compound, symmetry, functional, calculated Eg [eV]
Mg8Pd2Sn3, "Cmmm, orthorhombic", HSE06, 0.00